First-principles data

Compound & Symmetry & System & Method & N(E) within ~0.4 eV of E$_{F}$ [states/eV per atom] \\
\hline
Zr$_{4}$NbNi$_{5}$Sn$_{5}$ & No. 160 & $\mathrm{Ge_{Sn}}$ (site 5 of 5), 1 in 15 & PBEsol & 0.311 \\
scandium disilicide (ScSi$_{2}$) & No. 15 & $\mathrm{Lu_{Sc}}$, 1 in 16 & HSE06 & 0.320 \\